Computed values

tetragonal NbW$_3$ [P4/mmm], neutral Nb monovacancy, 32-atom cell
functional: GGA-PBE
electronic density of states near the Fermi level (within about 0.4 eV): 0.556 states/eV per atom

hexagonal C$_3$Mo$_2$Ta [P$\bar{6}$m2], S on the C site (site 4 of 4), 16.7% S
functional: AM05
electronic density of states near the Fermi level (within about 0.4 eV): 0.198 states/eV per atom

ScGa3N4 [Pm-3m]
functional: SevenNet-l3i5 (machine-learned potential)
average volume per atom: 10.4 Å³ per atom

tetragonal CNNbTi [P4/mmm], Pb on the Nb site, 1 in 8
functional: GGA-PBE
remark: doubtful: it includes the strain energy of another functional's geometry
energy of substitution: 8.23 eV

monoclinic Mo$_3$NbS$_4$Se$_4$ [Pm], neutral S monovacancy (site 1 of 4), 24-atom cell
functional: r²SCAN+D3(BJ)
electronic density of states near the Fermi level (within about 0.4 eV): 0.158 states/eV per atom

CsYCdN2 [P-4m2]
functional: GGA-PBEsol
B$_0$: 44 GPa

tetragonal CoNiPt(100) slab [P4/nmm], 5.3 Å film
functional: EAM (force field)
E$_{surf}$: 2.59 J/m2

monoclinic SSeSn [Cm], 2D sheet, 2 layers
functional: r²SCAN+D3(BJ)
energy of cleavage: 0.29 J/m2

rhombohedral Ge$_2$Hf$_2$NiPt(11$\bar{2}$0) slab [R3m], 6.3 Å film
functional: GGA-PBEsol
E$_{surf}$: 2.24 J/m2

cubic Cd$_4$SSe$_3$ [P$\bar{4}$3m]
functional: GGA-PBEsol
CdS–CdSe mixing energy (F$\bar{4}$3m endmembers as reference): 4.109 meV/atom

trigonal Mg$_2$O$_3$Zn(10$\bar{1}$0) slab [P$\bar{3}$m1], 7.7 Å film
functional: LDA
mean distance to the closest neighbouring atom: 1.941 Å
distance between the top and bottom atomic planes of the slab: 6.768 Å
smallest interatomic separation: 1.863 Å

Heusler Ag$_2$InLi
functional: GGA-PBEsol
electronic density of states near the Fermi level (within about 0.2 eV): 0.288 states/eV per atom
⟨v$_F$⟩: 12.19 10⁵ m/s

B8 aluminum arsenide(11$\bar{2}$0) slab, 9.4 Å film
functional: PBE+D3(BJ)
WF: 5.06 eV

LiAlBr4 [Cmmm], neutral vacancy on the Al sublattice, 48-atom cell
functional: GGA-PBEsol
mean outward relaxation of the nearest neighbours around the defect: 0.029 Å
largest displacement magnitude among host-lattice atoms: 0.531 Å

famatinite Cu3SbS4 [I-42m], W substituting for Sb, 1 in 4
functional: GGA-PBEsol
energy of substitution: -0.52 eV

B2 CuSc [Pm$\bar{3}$m]
functional: LDA
electronic density of states near the Fermi level (within about 0.4 eV): 0.817 states/eV per atom